Compound, Symmetry, Case, Method, Remark, Result
bixbyite In2O3, -, "Li on the In site (Li(In)), In site in a shell of 6 O, mean radius 2.19 Å, charge states -1 and -2 with net moments of 1 μB and 0 μB respectively", r2SCAN meta-GGA, "one charge is never the lowest (negative U); the host also self-traps holes; from an extrapolated curve; such barriers missed their lab check, and real ones can be far lower", "classical barrier to hole trapping by the defect in charge state -2, from configuration-coordinate curves 0.08 eV; Marcus hole-capture barrier, q = -2 0.01 eV"
CF2 adsorbed on single-layer MoS2 without a substrate, -, molecularly adsorbed at 0.72 per nm², RPA+rSE@PBEsol//r2SCAN+rVV10, "not checked against measurements; probably bound too strongly, as single excitations are large", "energy of adsorption, negative when adsorption is favorable -0.13 eV"
L12 YPd3, Pm-3m, r2SCAN structure, r2SCAN+SOC + Boltzmann transport with a constant relaxation time, the same calculation in r2SCAN missed its lab check on Hall coefficients for a constant mean free path, weak-field ordinary Hall coefficient at 295 K 0.880 ×10⁻¹⁰ m³/C
the reaction CF2O* → CFO* + F* on Ir(211), -, -, harmonic transition-state theory on r2SCAN+rVV10//rev-vdW-DF2, the same calculation in rev-vdW-DF2 missed its lab check on barriers, "log10 of the forward rate constant in s⁻¹ at 200 °C 10.0; log10 of the forward rate constant in s⁻¹ at 300 °C 10.5; log10 of the forward rate constant in s⁻¹ at 400 °C 10.8; log10 of the site-normalized backward rate constant in s⁻¹ at unit coverages, 300 °C -0.9; base-10 logarithm of the reactive sticking coefficient at 300 °C 0.0"
unsupported 6-cation-layer (001) slab cleaved from ferroelectric o-Hf0.5Zr0.5O2 (Pca21), -, "polar axis c, Hf and Zr in alternate planes, with 2 × (O replaced by NH) on each face per 26 Å² cell, faces named by its polarization as cut", r2SCAN+rVV10, "not checked against measurements; the film left that phase as it relaxed, and what it became depends on the search", average Bader charge per cation in cation layer 1 from the P+ surface 2.52 e; average Bader charge per cation in cation layer 2 from the P+ surface 2.63 e; average Bader charge per cation in cation layer 3 from the P+ surface 2.66 e; average Bader charge per cation in cation layer 4 from the P+ surface 2.66 e; average Bader charge per cation in cation layer 5 from the P+ surface 2.63 e; average Bader charge per cation in cation layer 6 from the P+ surface 2.52 e
the reaction Si3H8* → SiH3SiHSiH3* + H* on Si-terminated Mo3Si(110), -, -, RPBE//rev-vdW-DF2, not checked against measurements; an adsorbate has partly split, "reaction energy relative to isolated adsorbed species, without coadsorbate interactions -0.27 eV"
InGaZnO4 with an amorphous structure, -, "In atom (neighbours O at 2.02, 2.11, 2.11, 2.18 and 2.34 Å; nearest metal Ga at 2.90 Å; 2.34 Å from the defect) at an O vacancy (charge +1; the missing O was bonded to 3 In and 1 Zn; nearest metals Zn at 1.8 Å, In at 2.0 Å, In at 2.3 Å, In at 2.5 Å and Ga at 3.6 Å)", LAK on r2SCAN geometries, not checked against measurements; a learned potential made the glass; the isotropic part lacks core polarization; this form is never the stable one in HSE06, isotropic part of the ¹¹⁵In hyperfine tensor 198 MHz; ¹¹⁵In hyperfine coupling tensor principal component (smallest in magnitude) 183 MHz; ¹¹⁵In hyperfine interaction along the principal axis of second-strongest coupling 184 MHz; largest-magnitude eigenvalue of the In-115 hyperfine matrix 229 MHz
Si(001)-2x1:Br, -, "neutral Ge atom on Si's site, 2.36 nm² supercell", r2SCAN+rVV10, -, average Ge-host bond distance d_avg (surface atomic layer) 2.42 angstrom; average bond length between Ge in the second atomic layer and its host neighbors 2.40 angstrom; mean length of the Ge atom's bonds to the host (in the third atomic layer (between the dimer rows)) 2.41 Å; mean length of the Ge atom's bonds to the host (in the third atomic layer (under a dimer row)) 2.38 Å; mean length of the Ge atom's bonds to the host (in the fourth atomic layer (between the dimer rows)) 2.41 Å; mean length of the Ge atom's bonds to the host (in the fourth atomic layer (under a dimer row)) 2.37 Å
gaseous TaF5(NCMe), -, name: (acetonitrile)pentafluorotantalum, ωB97M-V//ωB97X-D3(BJ), -, contribution of fluorine 2p atomic orbitals to the molecular orbital that loses an electron on vertical ionization 85 %; contribution of nitrogen 2p atomic orbitals to the molecular orbital that loses an electron on vertical ionization 7 %; contribution of carbon 2p atomic orbitals to the molecular orbital that loses an electron on vertical ionization 5 %; hole-orbital RMS radius (vertical ionisation) 2.1 angstrom
Ni2Al3, "P-3m1, No. 164", "interstitial O atom (O(i)), most stable site, O next to 4 Al, host Ni displaced off the lattice sites, O taken from H2O with release of H2", r2SCAN meta-GGA, not checked against measurements, heat of solution without zero-point correction -0.09 eV; ZPE-corrected solution energy -0.32 eV
"As dangling bond with one As, one Ga and one In back-bond near the Al2O3/As-terminated In0.5Ga0.5As(001) interface", -, "1.4 Å into the In0.5Ga0.5As from interface 2, the lower As-terminated (001) face of In0.5Ga0.5As against Al2O3, total charge 0, reaction: among the atoms of As• + HF, a step that breaks As-H and forms As-H", HISS, "one path at one site in one model; a more direct path may be much lower; the dangling bond's spin starts on another atom; more than one step, with one saddle converged; not checked against measurements", energy of the transition state with respect to the neutral dangling bond plus free HF 0.95 eV
hydrogenated amorphous silicon nitride (SiN:H) with 20% H (modelled as Si44N62H26), -, "one He atom, at one cell's lowest site, centred 2.11 Å from the nearest atom of the undisturbed glass, closest contact He to H 2.13 Å, at rest", r2SCAN+rVV10, the glass is a bond-switching model, q_Bader(He) -0.02 e; max. atomic displ. (host atoms) 0.11 angstrom; distortion energy of the glass matrix 0.00 eV
cubic BAs, F-43m, "H on As's site, with the pure elements as reservoirs", r2SCAN with HSE06 band edges, a lower state may be missing; not checked against measurements, formation energy with the Fermi level at midgap 4.45 eV; thermodynamically stable charge state at E_F = E_VBM + E_g/2 0.00 e
gas-phase reaction SiF3(NHiPr) → SiF3(NH2) + propene, -, -, PBE0-D3(BJ), not checked against measurements, "enthalpy change of the reaction at 298 K 77.7 kJ mol⁻¹; reaction entropy change at 298 K, 1 bar 176 J/(mol K)"
W(CH3)4 on the (110) surface of tungsten, -, -, rev-vdW-DF2, -, d_min(W_ads-W_surf) 2.55 angstrom; nearest surface W distance from adsorbate C 2.26 angstrom; nearest surface W distance from adsorbate H 2.03 angstrom; longest W–C bond in the adsorbed species 2.62 angstrom; W–H bond length in the adsorbate 2.15 angstrom; longest C–H bond in the adsorbed species 1.17 angstrom
amorphous In-Ga-Zn-O (In:Ga:Zn = 1:1:2), -, "O atom (bonded to 1 In, 1 Ga and 2 Zn; 2.55 Å from the defect) at an O vacancy (charge 0; the missing O was bonded to 1 In, 1 Ga and 2 Zn; nearest metals Zn at 1.6 Å, Zn at 1.7 Å, In at 2.1 Å, Ga at 2.9 Å and Ga at 3.7 Å)", LAK on r2SCAN geometries, "such values missed their lab check; a learned potential made the glass; includes a lasting rearrangement of the glass; the sign means little, as η is near 1", oxygen-17 quadrupolar coupling C_Q -2.12 MHz